{"formula": "cubic Laves phase GdIr₂", "xc": "r2SCAN", "on-site magnetic moment m_Gd [μ_B]": 7.11, "on-site magnetic moment m_Ir [μ_B]": -0.11}
{"formula": "La₂Mg₂Ni₁₅", "sg": "R3̄m", "xc": "r2SCAN", "on-site magnetic moment m_La [μ_B]": -0.09}
{"formula": "HfFe₄B₂", "sg": "P4₂/mnm", "xc": "r2SCAN", "on-site magnetic moment m_Hf [μ_B]": -0.18, "on-site magnetic moment m_Fe [μ_B]": 2.27, "on-site magnetic moment m_B [μ_B]": -0.13}
{"formula": "MgCo(OH)2Cl2", "sg": "P3m1", "xc": "r2SCAN+U+rVV10", "on-site magnetic moment m_Co [μ_B]": 2.61}
{"formula": "Cs2RbCrO4", "sg": "C2", "xc": "r2SCAN+U", "on-site magnetic moment m_Cr [μ_B]": 0.78}
{"formula": "V5Cr", "sg": "Cmmm", "xc": "r2SCAN", "on-site magnetic moment m_Cr [μ_B]": -0.50}
{"formula": "Ni₂VS₄", "sg": "Imma", "xc": "r2SCAN", "on-site magnetic moment m_V [μ_B]": 1.38}
{"formula": "Y4CuIn", "sg": "C2/c", "xc": "r2SCAN", "on-site magnetic moment m_In [μ_B]": -0.05}
{"formula": "Tl₂UCl₆", "sg": "P2₁/c", "xc": "r2SCAN+U", "on-site magnetic moment m_U [μ_B]": 1.88}
{"formula": "RaEuZr2O6", "sg": "P4/mmm", "xc": "r2SCAN", "on-site magnetic moment m_Eu [μ_B]": 6.86}
{"formula": "Ba₂Sc₂Bi₂S", "sg": "I4/mmm", "xc": "r2SCAN+rVV10", "on-site magnetic moment m_Ba [μ_B]": 0.06, "on-site magnetic moment m_Sc [μ_B]": 0.22}
{"formula": "NaNpCl6", "sg": "C2/m", "xc": "r2SCAN+rVV10", "on-site magnetic moment m_Np [μ_B]": 2.15}